Formula & Space group & System & Theory & Remark & Result \\
\hline
In$_{4}$Te$_{2}$SeS & P3m1 & - & HSE06 & doubtful: the step to a band edge, which was taken from another method's bands, may not hold here & computed largest eigenvalue gap in the neighborhood of the Fermi level 0.598 eV; computed energy gap between occupied and unoccupied states 0.598 eV \\
Ti$_{3}$GaAl$_{2}$(001) surface & P2/m & 6.9 Å slab & LDA & - & workfunction 4.55 eV \\